* chalcopyrite In₀.₅Al₀.₅As [#122], small hole polaron: r²SCAN+rVV10 (remark: no self-trapped carrier was found) energy gain of the trapped state over the delocalized state 0.00 eV
* (001) Mg₁₃Co surface [#12], outermost layer a half layer of Mg, subsurface Mg and 2 Mg: r2SCAN on-site magnetic moment μ of the outermost Co atoms 1.61 Bohr magnetons